NiAs-type ZrTe (P63/mmc)
functional: r2SCAN
theoretical band gap: 0.00 eV

Rb₄WO₅ (rubidium tungsten oxide) (#79)
functional: r²SCANh
theoretical band gap: 4.33 eV

ZrSiO (#129)
functional: PBE
theoretical band gap: 0.00 eV

CrSiO2F2 (Cmcm)
functional: HSE06
theoretical band gap: 4.47 eV

LiLa2TaO6 (R-3)
functional: an optimally tuned hybrid with spin-orbit coupling
theoretical band gap: 6.26 eV

Hg₂MnI₆ (mercury manganese iodide) (#13)
functional: r²SCAN+U+rVV10
theoretical band gap: 1.77 eV

K₂UTcO₆ (potassium uranium technetium oxide) (#225)
functional: HSE06
theoretical band gap: 1.98 eV

Y2RhSi3 (P6/mmm)
functional: PBE
theoretical band gap: 0.00 eV

KCu₂I₃ (potassium copper iodide) (#63)
functional: HSE06
theoretical band gap: 3.65 eV

RaPbSe₂ (radium lead selenide) (#225)
functional: HSE06
theoretical band gap: 1.36 eV

Sr₃Lu₄O₉ (strontium lutetium oxide) (#12)
functional: HSE06
theoretical band gap: 4.81 eV

Zr₂SBr₂ (#166)
functional: PBE
theoretical band gap: 0.00 eV

Pa₄Ta₄N₁₁ (protactinium tantalum nitride) (#6)
functional: r2SCAN
theoretical band gap: 0.00 eV

K5AuSb2 (R-3m)
functional: r2SCAN
theoretical band gap: 1.36 eV

Na3Cu3Mn2O10 (Cm)
functional: r²SCAN+U
theoretical band gap: 1.24 eV

LiCaScF₆ (lithium calcium scandium fluoride) (#163)
functional: HSE06
theoretical band gap: 9.69 eV